Calculated properties

r2SCAN+rVV10 run on tantalum(100) (Im-3m)/copper diselenide (010) (Pnnm) finished: work of separation = 4.77 J/m², shortest distance across = 2.61 Å, contact potential = -1.41 eV